mBEEF predicts that a lead dopant on a strontium site (Pb_Sr) (10-fold site) in palmierite-type V2Sr3O8 (substituted fraction x = 1/6) (remark: doubtful: it includes the strain energy of another functional's geometry) has a substitutional energy of 4.77 eV.
HSE predicts that Zn4SSe3 (Cm) has a calculated width of the largest electronic gap close to E_F of 2.544 eV and a calculated HOMO-LUMO gap of 2.544 eV.
DFT-LDA gives neutral antisite tantalum on the lithium sublattice (Ta_Li) in AlCoTaLi (F-43m) (supercell size: 32 atoms) a total spin magnetic moment of the cell of 0.008 Bohr magnetons and a largest on-site spin moment of 0.002 Bohr magnetons.
HSE predicts that Fe2CrMn5Mo4 (C2/m) has a calculated band-gap energy of 0.00 eV.
GGA-PBEsol gives a potassium dopant on a strontium site (K_Sr) in InPd4Sr (F-43m) (dopant: K, 25%) (remark: doubtful) an average DOS within approximately ±0.4 eV of the Fermi level of 0.469 states/eV per atom.
r²SCAN-L gives a tantalum dopant on a vanadium site (Ta_V) in inverse trirutile V2WO6 (substituted fraction x = 1/8) an average DOS within approximately ±0.4 eV of the Fermi level of 0.367 states/eV per atom, a spin polarization near E_F of 90.56 %, a total spin magnetic moment of the cell of 16 Bohr magnetons and a largest on-site spin moment of 1.919 Bohr magnetons.
HSEsol gives Ta3W3Mo (R3m) an average DOS within approximately ±0.2 eV of the Fermi level of 0.549 states/eV per atom.
HSE gives a neutral tin vacancy (V_Sn) in Sn2GaIn6 (C2/m) (supercell size: 27 atoms) an average DOS within approximately ±0.4 eV of the Fermi level of 0.429 states/eV per atom.
GGA-PBEsol gives a hafnium dopant on a niobium site (Hf_Nb) (site 3 of 6) in Nb2AsP (Cm) (dopant: Hf, 8.33%) an average DOS within approximately ±0.4 eV of the Fermi level of 0.398 states/eV per atom.
r²SCAN+SOC gives Pd2Si (P31m) an average DOS within approximately ±0.4 eV of the Fermi level of 0.216 states/eV per atom.
HSE predicts that the (11-20) surface of Mn2SnF6 (P-31m) (11.1 Å film) has a surface formation energy of 0.24 J m⁻².
HSE gives a silicon dopant on a tin site (Si_Sn) in SnGe3 (R-3m) (substituted fraction x = 1/8) (remark: doubtful: it includes the strain energy of another functional's geometry) a substitutional energy of 0.04 eV.
HSE gives a (001) slab of Y2Se3 (Fddd) (t_film = 18.1 Å) a calculated band-gap energy of 2.31 eV.
HSE gives a (010) slab of Ni2Co (C2/c) (t_film = 11.0 Å) a total magnetic moment per atom of 1.23 μB/atom.
GGA-PBEsol predicts that AlGeP (P3m1) has a volume of 21.4 Å3/atom.
r²SCAN predicts that a (11-20) slab of CrTl2NaCl6 (P-3m1) (t_film = 6.9 Å) has a CBM depth below vacuum of 4.33 eV.
GGA-PBEsol predicts that GaAgBaGe2 (I-4m2) has an average DOS within approximately ±0.2 eV of the Fermi level of 0.293 states/eV per atom.
MACE-MPA-0 (machine-learned potential) gives a (010) slab of Pt5Mo (Cmmm) (t_film = 17.7 Å) a surface formation energy of 1.63 J m⁻².
EV93 gives a neutral H interstitial in RbTlS (R3m) (36-atom cell) a calculated width of the largest electronic gap close to E_F of 1.493 eV and a calculated HOMO-LUMO gap of 0.311 eV.
HSE gives Ir3RhP8 (P1) a strong-absorption edge at α = 10 × 10⁴ cm⁻¹ of 2.321 eV, a reflectance at 589 nm of 38.54 %, a real part of the complex refractive index at 589 nm of 4.263, a k (589 nm) of 0.216, a real part of the complex refractive index at 193 nm of 2.430 and a k (193 nm) of 2.605.
HSE predicts that Al2Zr3Hf (P-3m1) has a calculated band-gap energy of 0.00 eV.
HSE predicts that Sr2Zn2In3Ga3 (C2) has a volume of 23.8 Å3/atom.
MS-PBEl predicts that a (100) slab of PtTiBa (P4/nmm) (t_film = 11.3 Å) (remark: doubtful: it includes the strain energy of another functional's geometry) has a surface formation energy of 0.96 J m⁻².
HISS predicts that a (110) slab of TaB2 (I41/amd) (t_film = 11.2 Å) has an electron work function of 4.19 eV. Experiment gives TaB2 (P6/mmm) a work function of 4.06 eV (extrapolated to 0 K from linear high-temperature dependence).